Computed values

Calculations on intermetallic Ni3Al2AgCu9 (space group Cm) with HSE06 (remark: doubtful: it includes the strain energy of another functional's geometry) yield a formation energy per atom of 0.00 eV per atom.
With PET-OMAD-S (machine-learned potential), we obtain for Ba2Pt2Ga2SnPbGe2 (space group C2) a Hill-averaged shear modulus GH of 30.67 GPa, a Hill-averaged Young's modulus of 80.15 GPa, an ω_max(Γ) of the simulation cell of 209.5 cm-1, an enthalpy of mixing ΔH_mix from the Aem2 end members BaPtGaSnGe and BaPtGaPbGe of 1.782 meV/atom, a Voigt-Reuss-Hill Poisson ratio ν_VRH of 0.307 and a longitudinal acoustic velocity (polycrystalline average) of 3.483 km s⁻¹.
Calculations on a two-dimensional (2D) nanosheet of ordered WSe0.5Te1.5 (space group Pm) (2 layers) with LDA yield a density of states within about 0.2 eV of the Fermi energy of 0.203 states/eV per atom.
Calculations on ordered Zr0.5Ti0.5VN2 (space group R3m) with PET-MAD-S 1.6 (machine-learned potential) yield a Hill-averaged shear modulus GH of 135.5 GPa, a Hill-averaged Young's modulus of 346.3 GPa, an elastic stiffness coefficient c11 of 405.8 GPa, an elastic stiffness coefficient c12 of 156.6 GPa, an elastic stiffness coefficient c13 of 196.7 GPa and an elastic stiffness coefficient c33 of 430.0 GPa.